First-principles data

Sc5Ge3 (I4/mcm)
functional: DFT-r2SCAN
mean Bader basin volume (Sc): 13.3 Å³
mean Bader basin volume (Ge): 30.8 Å³

V4MoSe10 (R3m)
functional: r2SCAN+rVV10
theoretical least direct gap slope with log volume: -1.79 eV
log moment slope with log volume: 0.45
hydrostatic bulk modulus: 34.0 GPa